First-principles data

crystal, symmetry, case, theory, remark, isotropic ¹⁷⁷Hf hyperfine coupling a [MHz], axial ¹⁷⁷Hf hyperfine coupling b (A∥ = a + 2b) [MHz]
monoclinic HfO2, P2_1/c, "N_i–Sn_Hf, charge 0, spin 1/2, about C1 symmetry, nucleus: Hf with 7 O at 2.10 to 2.26 Å and 1 N at 2.25 Å, 2.25 Å from the atom with the most spin", HSE06, the isotropic part lacks core polarization, -11.8, 1.82